* FeS6F2 in P-1, spins alternating (010) planes: rev-vdW-DF2 largest atomic spin magnetic moment 3.501 Bohr magnetons, energy difference E − E(FM start) -0.96 meV per Fe atom